Calculated properties

## ScNbO4 (scandium niobium oxide) [P2_1/c]
PET-OMat-S (machine-learned potential) results
modulus of rigidity (Hill average): 92.99 GPa
Young's modulus E in the Hill approximation: 240.1 GPa